Computed values

Q: What does r2SCAN+rVV10 give for NbNa₃Se₄ (space group Pmn2₁)?
A: The heat of formation is -1.11 eV/atom.

Q: What does r²SCAN give for ThSbS (space group Immm)?
A: The heat of formation is -1.58 eV/atom.

Task: estimate the GGA-PBEsol result for CuRa₂SbF₂ (space group P6₃/mmc).
Answer: heat of formation -2.15 eV/atom

Q: What does r²SCAN give for L21 AlNbNi₂?
A: The heat of formation is -0.45 eV/atom.

Task: estimate the HSE result for silver orthothiophosphate (space group Pmn2₁).
Answer: heat of formation -0.28 eV/atom

Q: What does r²SCAN give for BiI2Cl (space group Imm2)?
A: The heat of formation is -0.71 eV/atom.

Task: estimate the r²SCAN result for Al₂CuLi (space group P-3m1).
Answer: heat of formation -0.25 eV/atom

Task: estimate the r²SCAN result for Ba4GeTe2 (space group Cc).
Answer: heat of formation -1.46 eV/atom